DFT results

When trigonal Hf3SSeTe4 in P3m1, trigonal (under an applied pressure of 6 GPa) is calculated with r²SCAN+D3(BJ), the volume per atom is 25 Å³ per atom. We ran rev-vdW-DF2 on CoI$_{3}$ in #12 and found that its calculated direct gap E$_{g}$,dir is 0.665 eV.